Calculated properties

Lu₂NbVCo₈ (#115) ((1+1) SL) was studied in TASK, where its magnetic moment equals 1.04 μB/atom.
Within LDA, Mo2CoNi (I4/mmm) is found to have a magnetic moment of 0.00 μB/atom.
Within mBEEF, Pd4NiCu3 (P4/mmm) is found to have a magnetic moment of 0.20 μB/atom.
Within r²SCAN, MnFe₃Co₃Pt (#25) ((1+1) SL) is found to have a magnetic moment of 2.17 μB/atom.
HfFeIr₂Co₂AlGa (#6) ((2+2) SL) was studied in r²SCAN, where its magnetic moment equals 0.75 μB/atom.
TiFe2Al (P4/mmm) was studied in r²SCAN-L, where its magnetic moment equals 0.13 μB/atom. In experiments on TiFe2Al (phase not stated), the saturation moment per atom is 0.0275 μB (4.2 K).
Within SOGGA11, HoOH (F-43m) (remark: doubtful: the cell isn't fully relaxed) is found to have a magnetic moment of 1.33 μB/atom.
Within LDA, CrFeGe₂ (#225) is found to have a magnetic moment of 0.40 μB/atom.
Zr2Mn2Co2SnPb (Pmn21) (2 + 2 superlattice) was studied in GGA-PBEsol (remark: doubtful: the cells may be in different spin or electronic states, so their differences needn't come from the stated change), where its magnetic moment equals 0.38 μB/atom.
Within TASK, ordered TiZn₀.₅Cd₀.₅Mg₂ (#123) ((1+1) SL) (remark: not the ground state) is found to have a magnetic moment of 0.51 μB/atom.
MnNiN (#10) ((1+1) SL) was studied in optB86b-vdW, where its magnetic moment equals 0.49 μB/atom.
TmCd₃ (#221) was studied in r²SCAN, where its magnetic moment equals 0.34 μB/atom.
Within r²SCAN, BaSrFeRuO6 (R-3m) (2 + 2 superlattice) is found to have a magnetic moment of 0.80 μB/atom.
Within GGA-PBEsol, MgMnMo₂O₈ (#3) ((1+1) SL) is found to have a magnetic moment of 0.42 μB/atom.
Within HSE, Mg₂LaSmCu₄ (#164) ((2+2) SL) is found to have a magnetic moment of 0.79 μB/atom.
Within GGA-PBEsol, MnPd₂Pt₂Ni₃ (#129) ((2+2) SL) is found to have a magnetic moment of 0.83 μB/atom.
Within GGA-PBEsol, Ir₂Co₃Ni₃ (#31) ((2+2) SL) is found to have a magnetic moment of 0.95 μB/atom.
V₂Cr₂GaSnC₂ (#164) ((2+2) SL) was studied in GGA-PBEsol, where its magnetic moment equals 0.06 μB/atom.
Within GGA-PBEsol, Mn₃Fe₃Ge₂ (#47) ((1+1) SL) (remark: doubtful) is found to have a magnetic moment of 0.63 μB/atom.
Fe2CoNi4W (P4/mmm) (1 + 1 superlattice) was studied in WC, where its magnetic moment equals 0.80 μB/atom.
Within LDA, AlCo₂ (#227) is found to have a magnetic moment of 0.62 μB/atom.
Ba₂Mg₄CoPt (#38) ((1+1) SL) was studied in r²SCAN, where its magnetic moment equals 0.19 μB/atom.
Within GGA-PBEsol, CoNiCuSn (Amm2) (1 + 1 superlattice) is found to have a magnetic moment of 0.03 μB/atom.
Mn₂Co₄AlGe (#129) ((2+2) SL) was studied in GGA-PBEsol, where its magnetic moment equals 1.13 μB/atom.